First-principles data

gaseous Mo(NtBu)Cl2 (name: (tert-butylimido)dichloromolybdenum) was studied in binary-encounter-Bethe (BEB) theory on G0W0 levels//ωB97X-D3(BJ) (remark: not checked against measurements), where its total ionization cross section at an incident electron energy of 70 eV equals 25.5 Å², its total ionization cross section at an incident electron energy of 100 eV equals 24.7 Å², its total ionization cross section at an incident electron energy of 200 eV equals 19.4 Å², its total ionization cross section at an incident electron energy of 500 eV equals 11.3 Å² and its total ionization cross section at an incident electron energy of 1000 eV equals 6.81 Å².
gaseous Mg(EtCp)(OH) (name: (ethylcyclopentadienyl)(hydroxo)magnesium) was studied in binary-encounter-Bethe (BEB) theory on G0W0 levels//ωB97X-D3(BJ) (remark: not checked against measurements), where its total ionization cross section at an incident electron energy of 70 eV equals 22.3 Å², its total ionization cross section at an incident electron energy of 100 eV equals 21.6 Å², its total ionization cross section at an incident electron energy of 200 eV equals 17.0 Å², its total ionization cross section at an incident electron energy of 500 eV equals 9.92 Å² and its total ionization cross section at an incident electron energy of 1000 eV equals 6.00 Å².
gaseous BH(NHMe)2 (name: bis(methylamino)borane) was studied in binary-encounter-Bethe (BEB) theory on G0W0 levels//ωB97X-D3(BJ) (remark: not checked against measurements), where its total ionization cross section at an incident electron energy of 70 eV equals 13.6 Å², its total ionization cross section at an incident electron energy of 100 eV equals 13.2 Å², its total ionization cross section at an incident electron energy of 200 eV equals 10.5 Å², its total ionization cross section at an incident electron energy of 500 eV equals 6.15 Å² and its total ionization cross section at an incident electron energy of 1000 eV equals 3.73 Å².
Within binary-encounter-Bethe (BEB) theory on G0W0 levels//ωB97X-D3(BJ), gaseous ScH(NEtMe)2 (name: bis(ethylmethylamido)hydridoscandium) (remark: not checked against measurements) is found to have a total ionization cross section at an incident electron energy of 70 eV of 28.1 Å², a total ionization cross section at an incident electron energy of 100 eV of 27.2 Å², a total ionization cross section at an incident electron energy of 200 eV of 21.4 Å², a total ionization cross section at an incident electron energy of 500 eV of 12.5 Å² and a total ionization cross section at an incident electron energy of 1000 eV of 7.53 Å².
gaseous TiBr2 (name: titanium dibromide) was studied in binary-encounter-Bethe (BEB) theory on G0W0 levels//ωB97X-D3(BJ) (remark: not checked against measurements), where its total ionization cross section at an incident electron energy of 70 eV equals 12.6 Å², its total ionization cross section at an incident electron energy of 100 eV equals 11.8 Å², its total ionization cross section at an incident electron energy of 200 eV equals 9.00 Å², its total ionization cross section at an incident electron energy of 500 eV equals 5.14 Å² and its total ionization cross section at an incident electron energy of 1000 eV equals 3.08 Å².
Within binary-encounter-Bethe (BEB) theory on G0W0 levels//ωB97X-D3(BJ), gaseous RuI4 (name: ruthenium tetraiodide) (remark: not checked against measurements) is found to have a total ionization cross section at an incident electron energy of 70 eV of 27.8 Å², a total ionization cross section at an incident electron energy of 100 eV of 25.6 Å², a total ionization cross section at an incident electron energy of 200 eV of 18.9 Å², a total ionization cross section at an incident electron energy of 500 eV of 10.5 Å² and a total ionization cross section at an incident electron energy of 1000 eV of 6.24 Å².
Within binary-encounter-Bethe (BEB) theory on G0W0 levels//ωB97X-D3(BJ), gaseous Ru(O)H (name: hydridooxoruthenium) (remark: not checked against measurements) is found to have a total ionization cross section at an incident electron energy of 70 eV of 8.21 Å², a total ionization cross section at an incident electron energy of 100 eV of 8.12 Å², a total ionization cross section at an incident electron energy of 200 eV of 6.71 Å², a total ionization cross section at an incident electron energy of 500 eV of 4.09 Å² and a total ionization cross section at an incident electron energy of 1000 eV of 2.52 Å².